DFT results

## Al4As3Sb (Pmm2, orthorhombic), Bi incorporated on the Sb sublattice, 1 in 4
TPSS results
remark: doubtful: it includes the strain energy of another functional's geometry
substitutional energy: 0.66 eV

## CdSe, film with its surfaces parallel to the (10-10) planes, about 15 Å thick
PBE0@PBE results
theoretical VBM–CBM gap: 2.47 eV

## Cs2Te3 (Cc, monoclinic), neutral Te vacancy (5-fold site), 30-atom cell, Cs-rich
PET-OMat-S (machine-learned potential) results
energy of formation: -0.02 eV

## monoclinic ZrO2, (010) surface, 5.2 Å film
DFT (PBEsol) results
electron affinity χ: 1.60 eV
measured: ZrO2 (phase not stated): electron affinity 2.5 eV